Computed values

When AlBN2 in R3m is calculated with PET-MAD-S 1.6 (machine-learned potential), the formation energy is -1.1 eV/atom. When NbVN2 in Cm is calculated with r2SCAN meta-GGA, the formation energy is -1.3 eV/atom. When MgNiSc4O8 in F-43m is calculated with DFT (PBEsol), the formation energy is -3.0 eV/atom. When Ga6P5As in P3m1 is calculated with PBEsol+D3, the formation energy is -0.4 eV/atom. When SrFe4O7 in C2/c is calculated with PBE+U, the formation energy is -2.0 eV/atom. We ran PET-OMat-S (machine-learned potential) on SnGe3SSe2Te in Pmm2 and found that its formation energy is -0.2 eV/atom. When Ta2CP in P63/mmc is calculated with DFT (PBEsol), the formation energy is -0.8 eV/atom. We ran DFT-LDA on Pt2Cu3Al3 in P-6m2 (remark: doubtful: it includes the strain energy of another functional's geometry) and found that its formation energy is -0.4 eV/atom.